| Compound | Symmetry | Case | Method | Remark | Result |
|---|---|---|---|---|---|
| NbNi8 | I4/mmm | +1.5% biaxial strain in the (100) plane, other dimensions held | PBEsol | - | net magnetic moment μ 0.09 μB per atom |
| NaGaAsH | P63mc | on the lattice of NaGaPH | PBEsol | - | absorption edge at α = 10 μm⁻¹ 2.701 eV; R(589 nm) 30.17 %; refractive index n (λ = 589 nm) 3.426; imaginary part of the refractive index at 589 nm 0.185; refractive index n (λ = 193 nm) 1.650; imaginary part of the refractive index at 193 nm 2.590 |
| PdSeBr | C2/m | - | evGW0@r2SCAN | - | computed direct gap E_g,dir 2.171 eV |
| La2NiAl4Ge2 | I4/mmm | -1.2% biaxial strain in the (100) plane | PET-OMat-S (machine-learned potential) | - | total energy per atom referenced to zero strain 2.987 meV per atom; average in-plane stress (tensile positive) -2.026 GPa |
| Cu2Se3 | Cmcm | - | r2SCAN+rVV10 | - | D_calc 5.662 g/cm³; mean NN distance 2.388 Å; a 6.298 Å; lattice parameter b 12.83 Å; unit-cell edge length c 5.284 Å; Cu-site bond length averaged over the 4 nearest neighbours 2.451 Å |
| Sr2MgCd3 | Cm | - | PET-OMat-S (machine-learned potential) | - | K_0 27 GPa |
| Fe6SiGe | P4/mmm | spins alternating (100) planes | PBEsol | - | mean atomic volume 10.8 Å³/atom |
| Al4PAs3 | Amm2 | on the lattice of Ga4PAs3 | r2SCAN | - | Debye temperature derived from elastic moduli 437.3 K |
| Pd4AgAuSn2 | P4/nmm | - | PBEsol | - | ΔE_f -0.41 eV per atom |
| Zr2Pt2Te3Se5 | Pm | - | r2SCAN+rVV10 | - | shortest Pt–X distance (X in the first shell) 2.572 Å; longest Pt–neighbour distance in the first coordination sphere 2.636 Å |
| Y2NiGe6 | Amm2 | - | r2SCAN-L | doubtful: it includes the strain energy of another functional's geometry | ΔE_f -0.50 eV per atom |
| Cs2ZnCl3F2 | Amm2 | +1% uniaxial strain along [010], other dimensions held | PBEsol | - | computed electronic band gap 0.00 eV |